low-density a-InGaZnO₄ (ρ = 4.75 g/cm³), Ga atom (with a share of the trapped electrons; neighbours O at 1.89, 1.93 and 1.94 Å; nearest metal Zn at 2.82 Å; 1.9 Å from the defect) at an O vacancy (charge 0; the missing O was bonded to 2 In, 1 Ga and 1 Zn; nearest metals Zn at 1.8 Å, Ga at 1.9 Å, In at 2.6 Å, In at 2.6 Å and Ga at 3.3 Å) | DFT (r2SCAN) (remark: not checked against measurements; a learned potential made the glass; with the core hole its sign may differ) | initial-state Ga 1s binding-energy shift (relative to its element's mean in the defect-free film): -0.09 eV | initial-state Ga 1s binding-energy shift (relative to the same atom without the defect): -0.15 eV